Computed values

compound & space group & system & functional & work function Φ [eV] \\
\hline
hexagonal Mn$_{2}$P & - & (0001) surface, Mn$_{3}$P-terminated, with Mn$_{3}$P$_{2}$ beneath & DFT-r2SCAN & 3.52 \\
YbRh$_{2}$Si$_{2}$ & I4/mmm & (001) surface, Si-terminated, with 2 Rh beneath & DFT-r2SCAN & 4.72 \\
VZn$_{3}$ & P4/mmm & (100) surface, terminated by 2 Zn, with VZn beneath & DFT-r2SCAN & 3.89 \\
La$_{8}$Bi$_{4}$SbTe$_{3}$ & R$\bar{3}$m & (10$\bar{1}$1) surface, terminated by half a layer of La, with Bi$_{2}$SbTe beneath & r2SCAN+rVV10 & 1.98 \\
Heusler LuPd2In & Fm-3m & (110) surface, ending in LuPd2In over LuPd2In & DFT-r2SCAN & 3.91 \\
YbPdGa & Pnma & (100) surface, Ga-terminated, with Pd beneath & DFT-r2SCAN & 4.37 \\
Ca$_{2}$Pt$_{7}$AlP$_{3}$ & I$\bar{4}$m2 & (001) surface, terminated by half a layer of Ca, with P beneath & DFT-r2SCAN & 2.51 \\
MgRh3 & Imm2 & (010) surface, ending in MgRh over 2 Rh & DFT-r2SCAN & 4.44 \\